Experiment gives Ta (Im-3m) a shear modulus of 69.2 GPa (bcc), a Young's modulus of 186 GPa (bulk), a C11 of 267 GPa (single crystal, 300 K), a C12 of 157.4 GPa (single crystal, 298 K), a C44 of 82.5 GPa (bcc, 298 K) and a Poisson's ratio of 0.35 (body-centered cubic).
Task: estimate the EAM (force field) result for bcc tantalum metal.
Answer: G_H 68.18 GPa, VRH Young's modulus 182.9 GPa, elastic constant C11 261.0 GPa, elastic constant C12 158.1 GPa, elastic constant C44 82.33 GPa and ν (Hill average) 0.342

Task: estimate the PBE result for a (110)-cut slab of SiO2 (silicon dioxide) (film thickness ~12 Å).
Answer: IP 7.98 eV

Task: estimate the PBEsol result for a neutral missing tantalum atom (site 2 of 2) in LiAgTa2O6 (R3) (40 atoms per supercell).
Answer: average outward relaxation of the first-neighbor shell around the defect 0.131 Å and maximum change in position of a host atom 1.174 Å

Q: What does PBEsol+D3 give for CuAu-ordered InGaP2 (P-4m2)?
A: The highest phonon frequency at q = 0 for the cell used in the calculation is 372.0 cm⁻¹.